DFT results

Within DFT-r2SCAN, La2Rh3Ga2 (Cmcm, no. 63) is found to have an average Bader volume per La atom of 21.1 Å^3, an average Bader volume per Rh atom of 22.5 Å^3 and an average Bader volume per Ga atom of 15.7 Å^3. ZrTa2Mn3 (P4/mmm, no. 123) was studied in DFT-r2SCAN, where its density of states at the Fermi energy including spin-orbit interaction equals 0.60 per eV per atom and its atomization energy per atom with SOC equals 5.09 eV atom⁻¹. HfRhAu (I4mm, no. 107) was studied in DFT-r2SCAN, where its 5d-projected electron count per Hf site in the occupied bands equals 2.9, its barycentre of the filled part of the Hf 5d band referenced to the Fermi energy equals -2.79 eV, its 4d-projected electron count per Rh site in the occupied bands equals 8.4, its barycentre of the filled part of the Rh 4d band referenced to the Fermi energy equals -2.24 eV, its 5d-projected electron count per Au site in the occupied bands equals 9.5 and its barycentre of the filled part of the Au 5d band referenced to the Fermi energy equals -4.95 eV. NaCoCrF6 (P-31c, no. 163) was studied in r²SCAN+U, where its density-of-states mass of conduction electrons equals 38 m₀, its effective conduction band density of states (300 K) equals 5.9e+21 cm⁻³, its separation between the lowest conduction band and the next one of the same spin equals 0.00 eV, its energy offset to the CBM of the other spin channel equals 0.01 eV, its density of states effective mass of holes equals 39 m₀ and its NV (300 K) equals 6.2e+21 cm⁻³.